Calculated properties

MoTiN2 (Pmmn, orthorhombic) | DFT (r2SCAN) | phonon-limited resistivity at 300 K along the most conductive direction (r2SCAN, with any spin-orbit correction): 22.63 micro-ohm cm
ScZr2N3 (Immm) | DFT (r2SCAN) | phonon-limited resistivity at 300 K along the most conductive direction (r2SCAN, with any spin-orbit correction): 11.63 micro-ohm cm